Simulation summary

cubic SrZrO3 (Pm-3m) by GW (G0W0 from PBEsol) → calculated band gap 5.06 eV
trigonal Si5C4Ge (P3m1, no. 156), under an applied pressure of 16 GPa by RPBE+SOC → calculated band gap 0.00 eV
tetragonal SbGa2AlN4 (P-42m, no. 111) by LAK → calculated band gap 0.00 eV
orthorhombic TiSn3O8 (Immm, no. 71), uniaxial [100] strain of -4.5% by HSEsol → calculated band gap 3.58 eV
orthorhombic La2TiO5, uniaxial [100] strain of +2.4% by r2SCANh → calculated band gap 4.71 eV
orthorhombic silicon(IV) oxide (Cmcm, no. 63) by DFT (LDA) → calculated band gap 5.41 eV [measured: SiO2 (amorphous): band gap 8.9 eV (approximate)]
CdZnSeTe (Pm), -1% biaxial strain in the (001) plane by HSE06@PBE → calculated band gap 1.35 eV
monoclinic CdSn2GeO4 (Cm, no. 8) by DFT-r2SCAN → calculated band gap 0.69 eV